DFT results

formula, space group, system, functional, remark, result
Ca2Pt2Cd, Immm, -, TASK, not checked against measurements, "(ρ₀λ)_a, constant mean free path 11.3 ×10⁻¹⁶ Ω m²; product of bulk resistivity and electron mean free path for current along b, with constant mean free path 13.9 ×10⁻¹⁶ Ω m²; product of bulk resistivity and electron mean free path for current along c, with constant mean free path 22.8 ×10⁻¹⁶ Ω m²; (ρ₀λ)_avg, average over transport directions, constant mean free path 14.7 ×10⁻¹⁶ Ω m²"
Lu2Ni2Al, Immm, -, TASK, not checked against measurements, "(ρ₀λ)_a, constant mean free path 9.35 ×10⁻¹⁶ Ω m²; product of bulk resistivity and electron mean free path for current along b, with constant mean free path 29.3 ×10⁻¹⁶ Ω m²; product of bulk resistivity and electron mean free path for current along c, with constant mean free path 13.1 ×10⁻¹⁶ Ω m²; (ρ₀λ)_avg, average over transport directions, constant mean free path 13.8 ×10⁻¹⁶ Ω m²"
LuPdGe, Imm2, "at the r2SCAN equilibrium geometry, lattice constants ordered a < c < b", HSE, -, "(ρ₀λ)_a, constant mean free path 16.0 ×10⁻¹⁶ Ω m²; product of bulk resistivity and electron mean free path for current along b, with constant mean free path 47.9 ×10⁻¹⁶ Ω m²; product of bulk resistivity and electron mean free path for current along c, with constant mean free path 37.9 ×10⁻¹⁶ Ω m²; ρλ product (constant mean free path, from the direction-averaged conductivity) 27.3 ×10⁻¹⁶ Ω m²"
Pt3Ge2, Cmcm, -, GGA-PBEsol, not checked against measurements; the lattice has imaginary phonons at 295 K in one or more functionals, "(ρ₀λ)_a, constant mean free path 9.00 ×10⁻¹⁶ Ω m²; product of bulk resistivity and electron mean free path for current along b, with constant mean free path 16.8 ×10⁻¹⁶ Ω m²; product of bulk resistivity and electron mean free path for current along c, with constant mean free path 16.5 ×10⁻¹⁶ Ω m²; (ρ₀λ)_avg, average over transport directions, constant mean free path 13.0 ×10⁻¹⁶ Ω m²"